Simulation summary

compound & symmetry & case & method & remark & substitution energy E_sub [eV] \\
\hline
Sr3CaIrO6 & R-3c, No. 167 & S at the O position, substitution level 1/24 & r2SCAN & - & 2.40 \\
ordered In0.8Ga0.2N & R3m, No. 160 & O at the N position (site 5 of 5), substitution level 1/15 & rev-vdW-DF2 & doubtful: it includes the strain energy of another functional's geometry & -2.45 \\
TaMnCoGa & F-43m & Ru substituting for Co, 1 in 8 & GAM & doubtful: it includes the strain energy of another functional's geometry & -0.45 \\
ordered TiPtSe3.5Te0.5 & Pm, No. 6 & Ga at the Pt position (next to 5 Se and 1 Te), substitution level 1/4 & rVV10 & - & 0.25 \\
InTe & C2/m, No. 12 & Pb at the In position (site 2 of 3), substitution level 1/18 & PET-OMat-S+D3(BJ) (machine-learned potential) & - & 0.76 \\
ordered Hf0.5Zr0.25Ti0.25S2 & P1, No. 1 & N at the S position (site 8 of 8), substitution level 1/16 & r2SCAN+D3(BJ) & doubtful & 1.85 \\
ordered Mg0.2Zn0.8 & C2/m, No. 12 & In at the Zn position (site 1 of 2), substitution level 1/24 & HSE06 & doubtful & 0.07 \\
SrAgO2 & P4/mmm & S substituting for O, 1 in 16 & optB88-vdW & doubtful: it includes the strain energy of another functional's geometry & 2.19 \\